Calculations on an ultrathin sheet of BiSc3Se2Te4 with GGA-PBE (remark: doubtful) yield an electron affinity of 5.0 eV.
With GGA-PBE, we obtain for a sheet of Hf3ZrSe8 an electron affinity of 5.0 eV.
Calculations on an ultrathin sheet of plumbous oxide (PbO) with HSE yield an electron affinity of 2.0 eV.
Calculations on an ultrathin sheet of tin(II) oxide (SnO) (uniaxial strain of -3% parallel to the shortest primitive vector) with r²SCAN yield an electron affinity of 2.4 eV.
Calculations on a sheet of In2SeS (+2.4% biaxial strain in its plane) with HSE06@PBE (remark: doubtful) yield an electron affinity of 4.7 eV.
With HSE, we obtain for a sheet of GaTe (+3% uniaxial strain in its plane, at right angles to a shortest lattice vector) an electron affinity of 3.6 eV.
Calculations on an ultrathin sheet of Tl4O3 with LAK yield an electron affinity of 3.3 eV.
Calculations on an ultrathin sheet of MgCdCl4 (keeping the MgZnCl4 lattice) with PBE+D3 yield an electron affinity of 3.5 eV.
With HSE06@PBE, we obtain for an ultrathin sheet of WMoTe4 (strained -1.2% along both in-plane axes) an electron affinity of 3.2 eV.
Calculations on an ultrathin sheet of Al2SeS with HSE yield an electron affinity of 3.8 eV.
Calculations on an ultrathin sheet of titanium disulphide (TiS2) with GGA-PBE yield an electron affinity of 5.7 eV.
With rev-vdW-DF2, we obtain for an ultrathin sheet of CdPbO2 (remark: doubtful) an electron affinity of 2.8 eV.